First-principles data

[the RPA on a reaction (on r2SCAN's orbitals)] Cu3TaTe4 (P-43m): RPA-calculated energy liberated on incorporation of O2 = 6.67 eV per molecule
[the RPA on a reaction (on r2SCAN's orbitals)] Na2HgTe2 (Ibam): RPA-calculated energy liberated on incorporation of O2 = 4.52 eV per molecule
[the RPA on a reaction (on r2SCAN's orbitals)] Hg2SiSe2S2 (C2), reaction: uptake_O2: RPA-calculated energy liberated on incorporation of O2 = 7.36 eV per molecule
[the RPA on a reaction (on r2SCAN's orbitals, with some energies from r2SCAN+rVV10)] GaAlTe3 (Cc) (remark: with the correction of another form of a product): RPA-calculated energy liberated on incorporation of O2 = 9.34 eV per molecule
[the RPA on a reaction (on r2SCAN's orbitals, with some energies from r2SCAN)] chalcopyrite CdSnP2 (I-42d) (remark: with the correction of another form of a product): RPA-calculated energy liberated on incorporation of O2 = 6.33 eV per molecule
[the RPA on a reaction (on r2SCAN's orbitals)] sulvanite Cu3NbTe4: RPA-calculated energy liberated on incorporation of O2 = 5.87 eV per molecule
[the RPA on a reaction (on r2SCAN's orbitals)] InSiTe3 (P-31m): RPA-calculated energy liberated on incorporation of O2 = 8.72 eV per molecule
[the RPA on a reaction (on r2SCAN's orbitals)] chalcopyrite BeSiP2: RPA-calculated energy liberated on incorporation of O2 = 9.21 eV per molecule
[the RPA on a reaction (on r2SCAN's orbitals)] RuSbS (P21/c): RPA-calculated energy liberated on incorporation of O2 = 3.97 eV per molecule